{"compound": "amorphous Al2O3 on amorphous InGaZn4O7", "system": "O atom (bonded to 1 H at 0.98 Å and 2 Al at 1.82 to 1.91 Å; bonded to the added H; 1.8 Å into the amorphous Al2O3 from the interface) at an O vacancy with added 2 H (charge +4; 1.6 Å into the amorphous Al2O3 from the interface) in a stack", "method": "HSE06 ΔSCF", "remark": "atoms' shifts narrowly missed their lab check; one small model of the interface; includes a wider rearrangement of the stack; atoms move off their sites; the passivant doesn't stay bonded at the defect", "core-level O 1s binding-energy shift (relative to the mean line inside the amorphous Al2O3 without the defect) [eV]": 3.26}
{"compound": "bare MgO(100)", "system": "O atom (in C5HF6O2; bonded to C, and to Mg of the surface; accepting an H bond from O; one of 2 alike) of reacted hexafluoroacetylacetone (enol) (split into C5HF6O2 (on Mg) and H (on O)), coverage 0.71 per nm²", "method": "PBEsol ΔSCF on r2SCAN+rVV10 geometries", "remark": "not checked against measurements; other products may be lower; less sure, as electrons probably drifted into a level that the hole pulls down", "core-level O 1s binding-energy shift (relative to O bonded to C in gaseous Hhfac) [eV]": -2.53}
{"compound": "beta-Ga2O3 (010) (clean surface)", "system": "O atom (bonded to Mo, and to Ga of the surface) of intact adsorbed MoO2Cl2, areal coverage of 0.73 per square nanometer", "method": "HSE06 ΔSCF on r2SCAN+rVV10 geometries", "remark": "not checked against measurements; the surface is metastable, as it has a lower form; at best metastable, as a reacted form is lower; less sure, as electrons probably drifted into a level that the hole pulls down", "core-level O 1s binding-energy shift (relative to O bonded to Mo in gaseous MoO2Cl2) [eV]": -1.46}
{"compound": "a-InGaO (In:Ga = 3:1)", "system": "O atom (neighbours Ga at 1.91 Å (which has 5 O), In at 2.07 Å (5 O), In at 2.17 Å (5 O); 2.17 Å from the defect) at an O vacancy (charge 0; the missing O was bonded to 3 In and 1 Ga; nearest metals In at 1.8 Å, In at 2.0 Å, Ga at 2.1 Å, In at 2.7 Å and Ga at 3.7 Å)", "method": "r2SCAN ΔSCF", "remark": "not checked against measurements; a learned potential made the glass; it may ionize in a larger cell", "core-level O 1s binding-energy shift (relative to its element's mean in the defect-free film) [eV]": 0.17}
{"compound": "amorphous InGa3Zn2O8 capped with amorphous HfO2", "system": "O atom (bonded to 1 H at 0.96 Å, 1 Ga at 1.85 Å and 1 In at 2.34 Å; bonded to the added H; 3.4 Å into the amorphous InGa3Zn2O8 from the interface) at C on O's site with added H (charge +7; 2.9 Å into the amorphous InGa3Zn2O8 from the interface) in a stack", "method": "PBEsol ΔSCF on HSE06 geometries", "remark": "atoms' shifts narrowly missed their lab check; one small model of the interface; includes a wider rearrangement of the stack; an unsure alignment; atoms move off their sites", "core-level O 1s binding-energy shift (relative to the mean line inside the amorphous InGa3Zn2O8 without the defect) [eV]": 2.44, "initial-state part of the O 1s shift (relative to the mean line inside the amorphous InGa3Zn2O8 without the defect) [eV]": 1.69, "final-state (screening) part of the O 1s shift (relative to the mean line inside the amorphous InGa3Zn2O8 without the defect) [eV]": 0.75}
{"compound": "adsorbate-free Mo(110)", "system": "O atom (bonded to C and Ti, and to Mo of the surface; one of 2 alike) of intact adsorbed Ti(OiPr)4, areal coverage of 0.65 per square nanometer", "method": "RPBE ΔSCF on r2SCAN+rVV10 geometries", "remark": "not checked against measurements", "core-level O 1s binding-energy shift (relative to O bonded to C and Ti in gaseous Ti(OiPr)4, after adding the adsorbate-free surface's work function) [eV]": -0.09}
{"compound": "hexagonal La2O3", "space_group": "P-3m1, no. 164", "system": "Hf-H pair (Hf_La–H_i), charge 0, on the O site with 4 La at 2.37 to 2.45 Å, atom: O with 4 La at 2.31 to 2.59 Å and 3 O at 2.86 to 2.87 Å, part of the defect", "method": "HSE06 ΔSCF on r2SCAN geometries", "remark": "such values missed their lab check", "core-level O 1s binding-energy shift (relative to the mean over O's sites in the perfect crystal) [eV]": -0.17}
{"compound": "amorphous HfO2 capacitor with TiN(001) electrodes", "system": "O atom (bonded to 2 Hf at 2.03 to 2.17 Å and 1 Ti at 2.15 Å; bonded to the added Ti; 4.3 Å into the amorphous HfO2 from the electrode's outer plane) at Ti on Hf's site (2.1 Å into the amorphous HfO2 from the electrode's outer plane) in a stack", "method": "r2SCAN ΔSCF", "remark": "atoms' shifts narrowly missed their lab check; one small model of the interface; the stack has a lower, rebuilt form", "core-level O 1s binding-energy shift (relative to the same atom without the defect) [eV]": -0.54}
{"compound": "Al2O3 on As-terminated In0.5Ga0.5As(001)", "system": "O atom (bonded to 3 Al at 1.75 to 1.82 Å; 3.4 Å from the defect's centre; 2.1 Å into the amorphous Al2O3 from the interface) at interstitial H (charge +1; 0.3 Å into the amorphous Al2O3 from the interface) in a stack", "method": "HSE06 ΔSCF", "remark": "atoms' shifts narrowly missed their lab check; one small model of the interface; the alloy is an ordered stand-in; includes a wider rearrangement of the stack", "core-level O 1s binding-energy shift (relative to the mean line inside the amorphous Al2O3 without the defect) [eV]": 0.34}
{"compound": "monoclinic ZrO2", "system": "C-La pair (C_O–La_Zr), charge +3, on the O site with 3 Zr at 2.05 to 2.16 Å, atom: O with 1 C at 1.32 Å, 2 Zr at 2.30 to 2.32 Å and 1 La at 2.46 Å, 1.3 Å from the defect", "method": "r2SCAN ΔSCF", "remark": "such values missed their lab check", "core-level O 1s binding-energy shift (relative to the same site in the perfect crystal) [eV]": 3.41, "core-level O 1s binding-energy shift (relative to the mean over O's sites in the perfect crystal) [eV]": 3.18, "initial-state part of the O 1s shift (relative to the same site in the perfect crystal) [eV]": 2.88, "final-state (screening) part of the O 1s shift (relative to the same site in the perfect crystal) [eV]": 0.53}
{"compound": "amorphous Al2O3 capped with amorphous HfO2", "system": "O atom (bonded to 3 Al at 1.74 to 2.01 Å; 4.7 Å from the defect's centre; 2.5 Å into the amorphous Al2O3 from the interface) at an O vacancy (charge 0; 0.1 Å into the amorphous Al2O3 from the interface) in a stack", "method": "r2SCAN ΔSCF on HSE06 geometries", "remark": "atoms' shifts narrowly missed their lab check; one small model of the interface; a lower structure may be missing", "core-level O 1s binding-energy shift (relative to the same atom without the defect) [eV]": -0.02}
{"compound": "α-cristobalite SiO2(101) slab with single (Q3) silanols at a coverage of 4.9 nm⁻²", "system": "O atom (in C4H10O2Sb; bonded to C and Sb) of the adsorbed product of the step O-H* + Sb(OEt)3 → O-Sb(OEt)2* + EtOH, areal coverage of 0.61 per square nanometer", "method": "HSE06 ΔSCF on r2SCAN+rVV10 geometries", "remark": "not checked against measurements; the product may have lower forms; less sure, as electrons probably drifted into a level that the hole pulls down", "core-level O 1s binding-energy shift (relative to O bonded to C and Sb in gaseous Sb(OEt)3) [eV]": -0.13}
{"compound": "a-InGaO (In:Ga = 1:2)", "system": "O atom (neighbours Ga at 1.88 Å (which has 4 O), Ga at 1.88 Å (5 O), In at 2.20 Å (5 O); 2.26 Å from the defect) at an O vacancy (charge +2; the missing O was bonded to 2 In and 2 Ga; nearest metals In at 2.0 Å, Ga at 2.3 Å, Ga at 2.4 Å, In at 2.5 Å and In at 3.5 Å)", "method": "HSE06 ΔSCF on r2SCAN geometries", "remark": "not checked against measurements; a learned potential made the glass; without the cell's charged background, about 0.2 eV higher per unit of positive charge", "core-level O 1s binding-energy shift (relative to its element's mean in the defect-free film) [eV]": 0.20}
{"compound": "a-InGaO (In:Ga = 1:5)", "system": "O atom (neighbours Ga at 1.93 Å (which has 4 O), Ga at 1.99 Å (4 O), In at 2.19 Å (5 O), In at 2.36 Å (6 O); 2.33 Å from the defect) at an O vacancy holding one H (charge +1; as H on metal; the missing O was bonded to 1 In and 2 Ga; nearest metals Ga at 1.9 Å, Ga at 2.1 Å, In at 2.2 Å, Ga at 3.6 Å and Ga at 3.6 Å)", "method": "LAK ΔSCF on r2SCAN geometries", "remark": "not checked against measurements; a learned potential made the glass; without the cell's charged background, about 0.2 eV higher per unit of positive charge", "core-level O 1s binding-energy shift (relative to its element's mean in the defect-free film) [eV]": 0.86}
{"compound": "amorphous Al2O3 on amorphous InGaZnO4", "system": "added O atom (bonded to 1 Ga at 1.88 Å and 2 In at 2.15 to 2.16 Å; 6.4 Å into the amorphous InGaZnO4 from the interface) at interstitial O (charge -2; 6.4 Å into the amorphous InGaZnO4 from the interface) in a stack", "method": "HSE06 ΔSCF", "remark": "atoms' shifts narrowly missed their lab check; one small model of the interface; includes a wider rearrangement of the stack", "core-level O 1s binding-energy shift (relative to the mean line inside the amorphous InGaZnO4 without the defect) [eV]": -1.33}
{"compound": "amorphous Al2O3 on amorphous In3GaZn2O8", "system": "O atom (bonded to 1 S at 1.61 Å, 1 Al at 1.93 Å and 1 In at 2.35 Å; bonded to the added S; 1.8 Å into the amorphous In3GaZn2O8 from the interface) at an O vacancy with added S (charge +6; 1.1 Å into the amorphous In3GaZn2O8 from the interface) in a stack", "method": "r2SCAN ΔSCF on HSE06 geometries", "remark": "atoms' shifts narrowly missed their lab check; one small model of the interface; includes a wider rearrangement of the stack; an unsure alignment; atoms move off their sites; the passivant doesn't stay bonded at the defect", "core-level O 1s binding-energy shift (relative to the mean line inside the amorphous In3GaZn2O8 without the defect) [eV]": 4.53}
{"compound": "amorphous InGaZnO4 capped with amorphous HfO2", "system": "O atom (bonded to 1 H at 0.97 Å, 1 Ga at 1.81 Å and 1 Zn at 2.05 Å; bonded to the added H; 5.9 Å into the amorphous InGaZnO4 from the interface) at an O vacancy with added 2 H (charge +4; 5.5 Å into the amorphous InGaZnO4 from the interface) in a stack", "method": "r2SCAN ΔSCF on HSE06 geometries", "remark": "atoms' shifts narrowly missed their lab check; one small model of the interface; includes a wider rearrangement of the stack; atoms move off their sites; the passivant doesn't stay bonded at the defect", "core-level O 1s binding-energy shift (relative to the mean line inside the amorphous InGaZnO4 without the defect) [eV]": 1.90}
{"compound": "HfZrO4", "space_group": "Pc", "system": "La on Hf's site next to Ta on Hf's site, polar orthorhombic phase, Hf and Zr in alternate (001) planes, charge 0, atom: O with 1 Ta at 1.88 Å, 1 Zr at 2.22 Å and 1 La at 2.43 Å, 1.9 Å from the defect", "method": "r2SCAN ΔSCF", "remark": "such values missed their lab check", "core-level O 1s binding-energy shift (relative to the same site in the perfect crystal) [eV]": 0.33, "core-level O 1s binding-energy shift (relative to the mean over O's sites in the perfect crystal) [eV]": 0.11, "initial-state part of the O 1s shift (relative to the same site in the perfect crystal) [eV]": 0.48, "final-state (screening) part of the O 1s shift (relative to the same site in the perfect crystal) [eV]": -0.15}
{"compound": "a-GaZnO (Ga:Zn = 1:2)", "system": "O atom (neighbours Ga at 1.81 Å (which has 4 O), Ga at 1.82 Å (4 O), Zn at 2.01 Å (4 O); 3.4 Å from the defect) at an O vacancy holding one H (charge +1; as H on metal; the missing O was bonded to 1 Ga and 3 Zn; nearest metals Zn at 1.8 Å, Zn at 1.9 Å, Zn at 2.8 Å, Ga at 3.0 Å and Zn at 3.2 Å)", "method": "HSE06 ΔSCF on r2SCAN geometries", "remark": "not checked against measurements; a learned potential made the glass; includes a lasting rearrangement of the glass; without the cell's charged background, about 0.2 eV higher per unit of positive charge", "core-level O 1s binding-energy shift (relative to its element's mean in the defect-free film) [eV]": 0.08}
{"compound": "clean (101) face of TiO2 in the anatase structure", "system": "O atom (bonded to C and Al, and to Ti of the surface) of intact adsorbed AlMe2(OiPr), areal coverage of 0.86 per square nanometer", "method": "PBEsol ΔSCF on r2SCAN+rVV10 geometries", "remark": "not checked against measurements", "core-level O 1s binding-energy shift (relative to O bonded to C and Al in gaseous AlMe2(OiPr)) [eV]": -0.06}
{"compound": "a-GaZnO (Ga:Zn = 5:1)", "system": "O atom (neighbours Ga at 1.82 Å (which has 4 O), Ga at 1.86 Å (3 O), Zn at 1.95 Å (3 O); 2.93 Å from the defect) at an O vacancy (charge 0; the missing O was bonded to 3 Ga; nearest metals Ga at 1.4 Å, Ga at 1.6 Å, Ga at 2.6 Å, Ga at 3.3 Å and Ga at 3.3 Å)", "method": "HSE06 ΔSCF on r2SCAN geometries", "remark": "not checked against measurements; a learned potential made the glass; includes a lasting rearrangement of the glass", "core-level O 1s binding-energy shift (relative to its element's mean in the defect-free film) [eV]": -0.20}
{"compound": "amorphous indium gallium zinc oxide with an atomic ratio of In:Ga:Zn = 2:1:2", "system": "O atom (neighbours In at 2.03 Å (which has 4 O), Zn at 2.05 Å (3 O), In at 2.13 Å (5 O), In at 2.29 Å (6 O); 2.96 Å from the defect) at an O vacancy with one H 2.2 Å away (charge -1; as H on metal; the missing O was bonded to 1 In and 3 Zn; the metals nearest to the vacant site are Zn at 1.5 Å, In at 1.9 Å, Zn at 2.4 Å, Zn at 2.5 Å and Zn at 3.7 Å)", "method": "r2SCAN ΔSCF", "remark": "not checked against measurements; a learned potential made the glass; metals trap two of the electrons, and in HSE06 such forms are almost never as stable as charge +1; without the cell's charged background, about 0.2 eV higher per unit of positive charge", "core-level O 1s binding-energy shift (relative to its element's mean in the defect-free film) [eV]": 0.20}
{"compound": "a-InZnO (In:Zn = 1:3)", "system": "O atom (neighbours Zn at 1.92 Å (which has 4 O), Zn at 1.98 Å (4 O), Zn at 2.04 Å (4 O), Zn at 2.14 Å (4 O); 2.38 Å from the defect) at an O vacancy holding two H (charge 0; as two H on metals; the missing O was bonded to 4 Zn; nearest metals Zn at 1.7 Å, Zn at 2.0 Å, Zn at 2.5 Å, Zn at 3.1 Å and Zn at 3.4 Å)", "method": "r2SCAN ΔSCF", "remark": "not checked against measurements; a learned potential made the glass; includes a lasting rearrangement of the glass", "core-level O 1s binding-energy shift (relative to its element's mean in the defect-free film) [eV]": -0.30}
{"compound": "orthorhombic Hf0.5Zr0.5O2 MIM structure (W(001) electrodes, O excess of 6.0 atoms/nm²)", "system": "O atom (bonded to 2 Hf at 2.12 to 2.23 Å and 2 Zr at 2.20 to 2.33 Å; 3.2 Å from the defect's centre; 4.0 Å into the orthorhombic Hf0.5Zr0.5O2 from the electrode's outer plane that the polarization points towards) at interstitial O (1.9 Å into the orthorhombic Hf0.5Zr0.5O2 from the electrode's outer plane that the polarization points towards) in a stack", "method": "LAK ΔSCF on r2SCAN geometries", "remark": "atoms' shifts narrowly missed their lab check; one small model of the interface; the stack has a lower, rebuilt form; includes a wider rearrangement of the stack", "core-level O 1s binding-energy shift (relative to the same atom without the defect) [eV]": -0.55}